Calculated properties

TiO2(112) (I41/amd) grown on tetragonal BaWO4(001), fit 2 | r2SCAN+rVV10 | ideal work of separation: 1.02 J m⁻² | minimum distance across the interface d_min: 2.21 Å | interfacial dipole energy: 1.69 eV
orthorhombic SiSe2(100) grown on monoclinic Ta2O5(100) | r2SCAN+rVV10 | ideal work of separation: 0.273 J m⁻² | minimum distance across the interface d_min: 2.98 Å | interfacial dipole energy: -0.632 eV